DFT-PBE predicts that CuAl (Pm-3m) has a density of states within about 0.2 eV of the Fermi level of 0.348 states/eV per atom and a mean Fermi velocity of 8.915 10⁵ m/s.